Q: What does HSE give for Ba2GeTe2S2 in #11?
A: The calculated least direct gap is 1.78 eV.

Q: What does r2SCAN, with independent particles give for Ti2MoCu intermetallic in #123?
A: The film's extinction coefficient k at 365 nm is 2.94 and the film's refractive index n at 365 nm is 2.85.

Task: estimate the rev-vdW-DF2 result for cesium lithium arsenide (Cs2Li2As) in #164.
Answer: density 3.02 g/cm³, energy above competing phases 34 meV/atom and states at Fermi level 0.36 per eV per atom

Task: estimate the linear response in r2SCAN result for lanthanum palladium zinc silicide (LaPdZnSi2) in #119.
Answer: electron-phonon coupling λ 0.27

Task: estimate the r²SCAN result for AlSr3O4F in #140.
Answer: volume 14 Å³ per atom

Task: estimate the r²SCAN result for antiperovskite IrMn3N in #221.
Answer: bulk modulus 175 GPa

Q: What does r2SCAN+rVV10 give for silver mercury tin telluride (Ag2HgSnTe4) in #82?
A: The density is 6.51 g/cm³, the energy above competing phases is 16 meV/atom and the cohesive energy is 2.71 eV/atom.

Q: What does strained cells' stresses (r2SCAN) give for zinc blende indium monophosphide in #216?
A: The longitudinal modulus, as AMSET was given it is 114 GPa.

Q: What does r²SCAN give for ordered ScSe0.8S0.2(10-17) surface in #166?
A: The work function is 3.1 eV.

Task: estimate the r2SCAN+rVV10 result for CsZnCl3 in C2/m.
Answer: volume 30 Å³ per atom

Q: What does ensemble Monte Carlo (on r2SCAN's valleys corrected by HSE06) give for magnesium cadmium zinc sulfide (MgCdZn2S4) in #121?
A: The mean velocity of electrons over their first 50 nm at 100 kV/cm is 1.84 10⁷ cm/s and the drift velocity of electrons at 100 kV/cm is 1.88 10⁷ cm/s.

Task: estimate the r²SCAN result for CdO in Fm-3m.
Answer: bulk modulus 149 GPa
As measured, it has a bulk modulus of 140 GPa.

Q: What does r2SCAN+rVV10 give for a (001) slab of sodium erbium titanium oxide (NaErTi2O6) in #26 (remark: may be polar)?
A: The surface energy is 1.9 J/m².

Q: What does r²SCAN give for Sc3S in Cmcm?
A: The volume is 20 Å³ per atom.

Task: estimate the r²SCAN result for gadolinium scandium oxide (Gd3ScO6) in #36 (remark: the magnetic order is undecided).
Answer: net moment 0.0 μB per atom

Q: What does r²SCAN give for Dion–Jacobson Nb3Sr2RbO10?
A: The density is 4.93 g/cm³, the energy above competing phases is -5 meV/atom and the cohesive energy is 6.31 eV/atom.